Task: estimate the r2SCAN result for SrAu2SnSe4 [I222].
Answer: electron band mass 0.41 m0

Q: What does rev-vdW-DF2 give for SiCl₃ [R3̄, no. 148] (-1.6% biaxial strain parallel to (0001))?
A: The electron band mass is 1.39 m0.